Calculated properties

With r2SCAN, we obtain for FeRhSb4 in P-1 an average volume per atom of 21.7 Å^3/atom.

Calculations on Mg5Hf3 in P-6m2 with r2SCAN yield an average volume per atom of 22.4 Å^3/atom.

With r2SCAN, we obtain for Ru₃Ga in P4/mmm an average volume per atom of 13.6 Å^3/atom.

With HSE06, we obtain for Ba2LuTaO6 in Fm-3m a calculated E_g^dir of 5.07 eV, a calculated E_g (with SOC) of 4.99 eV, a crystallographic density D_x of 8.19 g/cm3 and a decomposition energy (negative if stable) of -75 meV/atom.

Calculations on Li2W2O7 in P-1 with r2SCAN yield a bulk modulus B of 64 GPa.

With r2SCAN, we obtain for B2 MnZn in Pm3̄m a modulus of rigidity of 38 GPa and an E of 100 GPa.

With r2SCAN, we obtain for Ru₂Ir₃ (2 2 1̄) in C2/c a surface energy per unit area of 2.88 J/m2.

With r2SCAN+rVV10, we obtain for CaMgPb (1 1 2) in Pnma a surface energy per unit area of 0.84 J/m2.

Calculations on CoSiO₃ orthopyroxene with r2SCAN yield a maximum local magnetic moment of 2.60 μ_B, a saturation magnetic polarisation J_s of 0.00 T and an energy by which FM order is favored over the best competing order of -3 meV per magnetic atom.

With r2SCAN+U, we obtain for a neutral O monovacancy in 1T-Li₂NiO₂ a vacancy-induced change in total magnetic moment of 0.00 μ_B.

With r2SCAN+rVV10, we obtain for PbY₂I₂ in R3̄m a net magnetic moment μ of 0.00 μ_B/atom.

Calculations on Fe₃Co₄Al in Im3̄m with r2SCAN yield an average volume per atom of 11.4 Å^3/atom.